Computed values

## amorphous Ga29Te59S12
r2SCAN with HSE06's shift results
remark: a learned potential made the glass; this method failed a lab check: Tauc gap, between like materials
calculated Tauc gap: 0.790 eV

## Sn₇As₃₂Te₆₁ glass (at.%)
r2SCAN with HSE06's shift results
remark: a learned potential made the glass; this method failed a lab check: Tauc gap, between like materials
calculated Tauc gap: 0.518 eV

## Sb₃₆Te₃₉Se₂₅ glass (at.%)
r2SCAN with HSE06's shift results
remark: a learned potential made the glass; this method failed a lab check: Tauc gap, between like materials
calculated Tauc gap: 0.887 eV

## a-Si–Al–O–N (20.6 at.% Si, 18.3 at.% Al, 45.8 at.% O and 15.3 at.% N)
r2SCAN with HSE06's shift results
remark: a learned potential made the glass
calculated Tauc gap: 5.614 eV
n at 633 nm: 1.701

## Ge₃₅Se₆₅ glass (at.%)
r2SCAN with HSE06's shift results
remark: a learned potential made the glass; this method failed a lab check: Tauc gap, between like materials
calculated Tauc gap: 1.350 eV

## Al₂O₃–HfO₂ glass (40.8 mol% Al₂O₃, 59.2 mol% HfO₂)
r2SCAN with HSE06's shift results
remark: a learned potential made the glass
calculated Tauc gap: 5.727 eV
n at 633 nm: 1.888

## Si₀.₈₉Al₀.₁₁O₀.₂N₁.₁₆ glass
r2SCAN with HSE06's shift results
remark: a learned potential made the glass
calculated Tauc gap: 4.454 eV
n at 633 nm: 1.976

## amorphous Ge32As13Se55
r2SCAN with HSE06's shift results
remark: a learned potential made the glass; this method failed a lab check: Tauc gap, between like materials
calculated Tauc gap: 1.329 eV